First-principles data

formula, system, functional, remark, "Zn 2p3/2 core ionization energy (relative to the vacuum level of the surface with no adsorbate, calibrated using one experimental peak) [eV]"
clean amorphous InGaZnO4, "surface Zn atom (bonded to 3 O, and to O of the adsorbate; 1.6 Å below the adsorbate-free surface's top heavy atom) beside reacted acetic acid (split into C2H3O2 (on In and Zn) and H (on O)), adsorbed at a surface density of 0.86 × 10¹⁴ per cm²", r2SCAN ΔSCF on r2SCAN+rVV10 geometries, "its lab check passed, but had no case like this; one small patch, and a learned potential made the glass; its calibration, in a metal, may not carry over; other products may be lower", 1027.70
"ZnO(10-10) (wurtzite, clean surface)", "surface Zn atom (bonded to 3 O, and to N of the adsorbate; 0.2 Å above the adsorbate-free surface's top heavy atom) beside the adsorbed product of the step SiMe3(NMe2) → SiMe3* + NMe2*, adsorbed at a surface density of 0.75 × 10¹⁴ per cm²", HSE06 ΔSCF on r2SCAN+rVV10 geometries, "its lab check passed, but had no case like this; its calibration, in a metal, may not carry over; the product may have lower forms", 1026.99